monoclinic ZrO2 in P21/c, Hf on Zr's site next to Mg on Zr's site, charge -2 | r2SCAN (remark: such values missed their lab check, which had only other elements) | initial-state Zr 3d binding-energy shift from the perfect crystal (one atom 3.9 Å from the defect's centre) -0.48 eV | initial-state Zr 3d binding-energy shift from the perfect crystal (one atom 4.0 Å from the defect's centre) -0.29 eV | initial-state Zr 3d binding-energy shift from the perfect crystal (one atom 5.0 Å from the defect's centre) -0.50 eV